Computed values

According to SCAN+rVV10, TiMoS2Te2 [P3m1] has a volume of 22.3 Å³/atom.

According to PET-MAD-S 1.6+D3(BJ) (machine-learned potential), Ca3Zn3Bi2SbH3 [R3] has a volume of 19.7 Å³/atom.

According to MACE-MPA-0 (machine-learned potential), barium hafnium sulfide [R-3c] has a volume of 24.8 Å³/atom.

According to DFT-PBEsol, Mg2PbS3 [P-3m1] has a volume of 20.1 Å³/atom.